crystal, space group, case, measured, method, remark, result
WSiC2, P63mc, "(11-20) surface, 6.2 Å film", -, GGA-PBE, -, surface energy 1.94 J/m²
GaScN2, R3m, "(11-20) surface, 8.3 Å film", -, GGA-PBEsol, -, electron affinity 2.71 eV
ordered Sn0.5Si0.5O2, "Pmn21, no. 31", -, -, GGA-PBEsol, -, formation energy -2.16 eV per atom
Fe2CoNi, "P4/mmm, no. 123", -, -, GGA-PBE, -, density of states within about 0.2 eV of the Fermi level 1.197 states/eV per atom; mean Fermi velocity 2.748 10⁵ m/s; spin polarisation near the Fermi level 10.77 %; largest spin moment on one atom 2.232 μB
TaMoN2, "P3, no. 143", "neutral tantalum vacancy (V_Ta) (3-fold site), supercell size: 36 atoms, reference: pure elements", -, r²SCAN, -, formation energy 2.22 eV
ordered Na0.5Li0.5Cl, "P4/mmm, no. 123", -, -, revPBE+D3(BJ), -, volume 19.0 Å³ per atom
epsilon-FeSi-type NiSi(001) slab, -, 4.5 Å slab, NiSi (Pnma): work function = 4.82 eV, LDA, -, work function 4.86 eV
HgGeNAs(11-20) slab, "P3m1, no. 156", 5.8 Å slab, -, PBEsol+D3(BJ), -, ionization energy 4.83 eV
wurtzite CdTe(10-10) slab, "P63mc, no. 186", 7.9 Å slab, -, GGA-PBEsol, -, mean distance to the nearest neighbour 2.750 Å; distance between the film's outermost nuclei 5.887 Å; shortest distance between two atoms 2.708 Å
L21 VFe2Sn, -, "antimony replacing tin (Sb_Sn), Sb doping level: 25%", -, GGA-PBEsol, not the ground state, density of states within about 0.4 eV of the Fermi level 1.085 states/eV per atom; spin polarisation near the Fermi level 39.26 %; net spin moment of the cell 4.421 μB; largest spin moment on one atom 0.735 μB
loellingite FeAs2, -, "neutral iron vacancy (V_Fe), 24-atom cell, As-rich growth conditions", -, GGA-PBE, -, formation energy 1.36 eV
BN, "P-6m2, no. 187", "free-standing 2D crystal, 2 monolayers", -, GLLB-SC, -, electron effective mass 0.54 electron masses
Cd2HgSeTe2, "P3m1, no. 156", -, -, HSEsol, -, computed band gap 0.44 eV
Pt2Mo-type VNi2(001) slab, "Immm, no. 71", 7.5 Å slab, -, GGA-PBE, doubtful: it includes the strain energy of another functional's geometry, surface energy 2.67 J/m²
ordered Zr0.5Ti0.5Si2, "F222, no. 22", -, -, r²SCAN, -, volume 15.4 Å³ per atom
SiGe3O8, C2, -, -, GGA-PBEsol, -, formation energy -1.90 eV per atom
K2AgSbCl6, Fm-3m, -, -, GGA-PBE, -, volume 30.5 Å³ per atom
HfTaNbC3, "I4mm, no. 107", "titanium replacing niobium (Ti_Nb), 1/5 substitution", -, MS2, -, density of states within about 0.4 eV of the Fermi level 0.296 states/eV per atom
SnPbSe2, "P4/mmm, no. 123", -, -, GGA-PBEsol, -, volume 27.4 Å³ per atom
Cd2HgZnTe4, "C2, no. 5", -, -, HSE06@PBE, -, computed band gap 0.99 eV
NbCo2SbS2, Pmn21, "neutral Sb vacancy, 24-atom cell, from the pure elements", -, GGA-PBE, doubtful: it includes the strain energy of another functional's geometry, formation energy 1.76 eV
HfVO4, "P21, no. 4", -, -, vdW-DF-cx, doubtful: it includes the strain energy of another functional's geometry, formation energy -3.07 eV per atom
CoCu, P-6m2, -, -, PW91, -, density of states within about 0.2 eV of the Fermi level 1.064 states/eV per atom; mean Fermi velocity 2.987 10⁵ m/s; spin polarisation near the Fermi level -66.95 %; largest spin moment on one atom 1.514 μB
TiCrH(110) slab, "Amm2, no. 38", 8.7 Å slab, -, GGA-PBE, doubtful: it includes the strain energy of another functional's geometry, surface energy 2.27 J/m²